Calculated properties

With r2SCAN+rVV10, we obtain for a neutral nickel-on-silicon antisite (NiSi) (site 7 of 8) in Ti$_6$PtNiSi$_8$ (space group Pm) (32-atom cell, from the pure elements) a defect formation energy of -0.11 eV.